Crystal  Symmetry  System  Method  Remark  Result
gaseous MoFCl5⁺  -  doublet, cation of: pentachlorofluoromolybdenum  ωB97X-D3(BJ)  -  ∠(Cl–Mo–F)_max 169 °
dissociation of adsorbed HCl into Cl* and H* on Ru(0001) at a Cl precoverage of 7.9 nm⁻²  -  surface cell area 1.02 nm²  optB88-vdW//rev-vdW-DF2  the same calculation in rev-vdW-DF2 missed its lab check on clean surfaces' barriers; it binds differently on the clean surface; the clean surface's value is doubtful  difference in gas-referenced transition-state energy between the covered and clean surfaces (covered − clean) 0.52 eV
S out-diffusion at the Al/Sc-terminated Al₃Sc(111) surface  -  1.1 S nm⁻², initial state: lowest-energy site 2.15–4.3 Å deep, final state: lowest-energy site ≤ 2.15 Å deep  rev-vdW-DF2  not checked against measurements; metastable, as a structure with a displaced host atom lies over 1 eV lower; the saddle leads to a state with a displaced host atom  overall classical barrier height (ZPE excluded) 0.24 eV; ΔE_ZPE (transition state minus initial state) -0.01 eV; pre-exponential factor at 300 °C 4.3e+12 s⁻¹
InGaZnO₄ in a low-density amorphous state at 5.24 g/cm³  -  O atom (bonded to 2 In and 1 Zn; 3.76 Å from the defect) at an O vacancy (charge +2; the missing O was bonded to 1 In, 1 Ga and 1 Zn; nearest metals Zn at 2.2 Å, Ga at 3.0 Å, Zn at 3.4 Å, In at 3.4 Å and Zn at 3.4 Å)  DFT (r2SCAN)  such values missed their lab check; a learned potential made the glass; the structure isn't a minimum in HSE06; includes a lasting rearrangement of the glass  ¹⁷O QCC (C_Q) 4.67 MHz; quadrupole asymmetry parameter η 0.49
dissociation of adsorbed SiHF₃ into SiF₃* and H* on Si-terminated NiSi₂(111)  -  -  rev-vdW-DF2  not checked against measurements  energy change of the surface reaction, each species adsorbed on its own -0.58 eV
the reaction HCHO* → HCO* + H* on Ni/Si-terminated NiSi(010) (axes b < a < c)  -  -  harmonic transition-state theory on r2SCAN+rVV10//rev-vdW-DF2  the same calculation in rev-vdW-DF2 missed its lab check on barriers  log10 kf(200 °C) in s⁻¹ 4.3; log10 kf(300 °C) in s⁻¹ 5.8; log10 kf(400 °C) in s⁻¹ 6.8; base-10 logarithm of the per-site reverse rate constant in s⁻¹ at 300 °C and unit coverages 7.2; log10 of the reactive uptake coefficient per gas-surface collision at T = 300 °C 0.0
amorphous SiO₂ surface with an OH density of 4.1 nm⁻²  -  reaction O-H* + Hf(NMe2)4 → O-Hf(NMe2)3* + HNMe2 (Hf(NMe2)4 = tetrakis(dimethylamido)hafnium) at a full inhibitor layer of trimethoxy(phenyl)silane (bound by SiPh(OMe)3 + H* → SiC8H11O2* + CH4O; 2.1 per nm²), 1.45 nm² supercell  ωB97M-V//r2SCAN+rVV10  not checked against measurements; one patch of a glass that a learned potential made; the slab has a lower form  final-state energy with products adsorbed, relative to reactants at infinite separation -1.80 eV; overall energy change of reaction from isolated reactants to isolated products -1.52 eV
Si(001)-2×1 surface without adsorbates  -  band of the antisymmetric Si-H stretch of SiH3 bonded to Si (one mode per cell) at the reacting site after the step Si2H6(g) → Si2H5* + H* (at the two atoms of one dimer (bare Si and bare C)), cell area 2.4 nm²  rev-vdW-DF2  the product may have lower forms  average interatomic distance in the bonds that stretch 1.497 Å
clean Mo(110) surface  -  reaction [O]* + Mo(NtBu)2(NMe2)2 → NMe2* + [O]Mo(NtBu)2(NMe2) (Mo(NtBu)2(NMe2)2 = bis(tert-butylimido)bis(dimethylamido)molybdenum) at a full inhibitor layer of acetic acid (bound by AcOH → C2H3O* + O* + ½ H2; 3.9 per nm²), 1.54 nm² supercell  optB88-vdW//r2SCAN+rVV10  not checked against measurements  overall energy change of reaction from isolated reactants to isolated products 2.58 eV
amorphous Al₂O₃ surface with an OH density of 7.2 nm⁻²  -  reaction [CH3S]* + MoCl5 → Cl* + [CH3S]MoCl4 at a full inhibitor layer of methanethiol (bound by MeSH + OH* → CH3S* + H2O; 4.5 per nm²), 1.11 nm² supercell  rev-vdW-DF2//r2SCAN+rVV10  not checked against measurements; one patch of a glass that a learned potential made; the slab has a lower form  overall energy change of reaction from isolated reactants to isolated products -0.85 eV
RuAl  No. 221  self-supporting film (orientation (100), thickness 0.75 nm), 5 atomic layers, Al-terminated on both sides, ordered Cl adlayer of 5.6 atoms/nm² on the top surface, T = 300 K, transport along [010], projected onto atomic spheres  DFT (r2SCAN)  -  ballistic conductance fraction on the Cl adatoms 2.1 %; relative contribution of atomic layer 1 from the top (aluminum) to the ballistic conductance 2.6 %; relative contribution of atomic layer 2 from the top (ruthenium) to the ballistic conductance 61.3 %; relative contribution of atomic layer 3 from the top (aluminum) to the ballistic conductance 1.6 %; relative contribution of atomic layer 4 from the top (ruthenium) to the ballistic conductance 30.6 %; relative contribution of atomic layer 5 from the top (aluminum) to the ballistic conductance 1.8 %
gas-phase electron-impact dissociative ionization e + GeI₄ → GeI₃⁺ + I + 2e  -  -  CCSD(T)//ωB97X-D3(BJ)  not checked against measurements  thermochemical reaction threshold ΔE(0 K) 9.80 eV